DFT results

## hybrid organosilica glass (SiCOH) with CH2 substituted for one in four bridging oxygens (simulation cell Si32C16O48H32), reaction Si-O + H2S → Si-SH + H-O of one molecule with one Si-O bond, one typical bond, r = 1.62 Å, θ(Si–O–Si) = 133°, nearest neighbors of attacked Si: 3 O and 1 C, of leaving O: 2 Si
PBE0-D3(BJ) on r2SCAN+rVV10 geometries results
remark: the glass is a bond-switching model; the attacked bond doesn't fully break
calculated band gap E_g at Γ for the transition structure: 5.81 eV
calculated zone-centre energy gap of the cell at the product geometry: 5.97 eV

## hexagonal HfB2 (#191), Li_i migration
DFT-r2SCAN results
Bader charge of Li in the lowest-energy configuration: 0.75 e
Li magnetic moment in the lowest-energy configuration: 0 Bohr magnetons
ground-state relaxation volume: 9.5 Å³
shortest Li-B distance in the lowest-energy state: 1.87 angstrom
shortest Li-Hf distance in the lowest-energy state: 2.02 angstrom

## La,H-codoped polar orthorhombic ZrO2 (Pca2₁) with La on 3.12% of cation sites and H on 1.56% of anion sites, zero stress, one Zr31LaO63H SQS supercell, coherent switching, oxygen moving across the cation planes, Pbcm pathway
r2SCAN+rVV10 results
anion switching displacement relative to the cations (mean): 0.708 angstrom
average effective charge carried by an anion during switching: -1.99 e

## the gas-phase protolysis CuI + H2O2 → Cu(OOH) + HI
r2SCAN-D4//ωB97X-D3(BJ) results
remark: the same calculation in ωB97M-V missed its lab check on transition metals' reaction enthalpies
H(products) − H(reactants) at 298 K: 138.6 kJ mol⁻¹